Calculations on Si: the Si(001) surface with 1 Hf, 1 N and 1 H added, and 1 Si removed, structure 00fe54 with PBEsol yield an energy relative to the initial configuration of -1.50 eV.